When the point defect Co_Hf in ordered Hf0.5Zr0.5O2 (Pc) (polar orthorhombic phase, Hf and Zr in alternate (001) planes, charge 0, spin 5/2, about C1 symmetry, nucleus: Co with 6 O at 1.96 to 2.09 Å, part of the defect and with the most spin) is calculated with PBEsol on HSE06 geometries (remark: not checked against measurements; a lower, rearranged state exists), the ⁵⁹Co nuclear quadrupole coupling constant is 51.1 MHz.